First-principles data

Calculations on W self-diffusion along the Σ9 (114)[1-10] symmetric tilt grain boundary in bcc W with DFT (r2SCAN) (remark: this method missed its lab check) yield a W monovacancy formation energy of 2.15 eV and an energy required to form a W self-interstitial of 1.99 eV.